When Cu2HgSiTe2S2 (C2) is calculated with r2SCAN, the volume is 23.3 Å³ per atom.

When the (112) surface of ThHg2Sn (I4/mmm) is calculated with r2SCAN, the work function is 3.68 eV.

When FeAlSi2 (Cmcm) is calculated with r2SCAN, the bulk modulus is 164 GPa.

When SnHgAg2Se2S2 (C2, no. 5) is calculated with G0W0 with spin-orbit coupling, the calculated band gap is 0.64 eV.